Calculated properties

ordered In₀.₅Al₀.₅Sb (Pmm2), Hf atom occupying an In lattice site, 1 in 8 by PET-OMat-S (machine-learned potential) (remark: doubtful) => substitutional energy -0.09 eV
AlAsGaSb (Pmm2), neutral antisite As on the Ga sublattice, 32-atom cell by HSE06@PBE => calculated largest eigenvalue gap in the neighborhood of the Fermi level 0.557 eV, calculated energy gap between occupied and unoccupied states 0.557 eV